Computed values

Calculations on the reaction CH3NCCH* → CH2NCCH* + H* on Ru(10-11) with harmonic transition-state theory on RPBE//rev-vdW-DF2 yield a log10 k$_f$(200 °C) in s⁻¹ of 4.6, a log10 k$_f$(300 °C) in s⁻¹ of 6.0, a log10 k$_f$(400 °C) in s⁻¹ of 7.0 and a common logarithm of the rate constant of the back reaction in s⁻¹ per site, at 300 °C and unit coverages of 6.9.

Calculations on loss of a C atom from CCCC* to the Rh(111) surface, leaving CCC* + C* with harmonic transition-state theory on rev-vdW-DF2 (remark: this method missed its lab check on barriers) yield a log10 k$_f$(200 °C) in s⁻¹ of 0.1, a log10 k$_f$(300 °C) in s⁻¹ of 2.3, a log10 k$_f$(400 °C) in s⁻¹ of 3.8 and a common logarithm of the rate constant of the back reaction in s⁻¹ per site, at 300 °C and unit coverages of -0.2.

Calculations on the decomposition of surface-bound SiH$_3$Br to surface-bound SiH$_2$Br and hydrogen adatom on Mo(110) with harmonic transition-state theory on optB88-vdW//rev-vdW-DF2 (remark: the same calculation in rev-vdW-DF2 missed its lab check on barriers; it probably has a faster way to split; no saddle was found on the path) yield a log10 k$_f$(200 °C) in s⁻¹ of 13.0, a log10 k$_f$(300 °C) in s⁻¹ of 13.1, a log10 k$_f$(400 °C) in s⁻¹ of 13.1, a common logarithm of the rate constant of the back reaction in s⁻¹ per site, at 300 °C and unit coverages of 9.5 and a reactive sticking coefficient at 300 °C (log10) of 0.0.

Calculations on the surface reaction Ir(CH$_2$CHCH$_2$)$_2$(ads) + O(ads) → Ir(CH$_2$CHCH$_2$)(CH$_2$CCH$_2$)(ads) + OH(ads) on Ir(211) with harmonic transition-state theory on optB88-vdW//rev-vdW-DF2 (remark: the same calculation in rev-vdW-DF2 missed its lab check on barriers) yield a log10 of the forward rate constant in s⁻¹ at 200 °C, per site at unit coverages of -5.2, a log10 of the forward rate constant in s⁻¹ at 300 °C, per site at unit coverages of -2.2, a log10 of the forward rate constant in s⁻¹ at 400 °C, per site at unit coverages of -0.1 and a common logarithm of the rate constant of the back reaction in s⁻¹ per site, at 300 °C and unit coverages of -2.6.

Calculations on the reaction MoCp2* → Mo(Cp)* + (Cp)* on Si-terminated tetragonal MoSi2(112) with harmonic transition-state theory on rev-vdW-DF2 (remark: this method missed its lab check on barriers; the saddle is mainly another motion than the bond's breaking) yield a log10 k$_f$(200 °C) in s⁻¹ of 9.7, a log10 k$_f$(300 °C) in s⁻¹ of 10.3 and a log10 k$_f$(400 °C) in s⁻¹ of 10.8.

With harmonic transition-state theory on rev-vdW-DF2, we obtain for the reaction CH3CC* → CH2CC* + H* on Co/Si-terminated CoSi(100) (remark: this method missed its lab check on barriers) a log10 k$_f$(200 °C) in s⁻¹ of 4.0, a log10 k$_f$(300 °C) in s⁻¹ of 5.5, a log10 k$_f$(400 °C) in s⁻¹ of 6.5 and a common logarithm of the rate constant of the back reaction in s⁻¹ per site, at 300 °C and unit coverages of 9.6.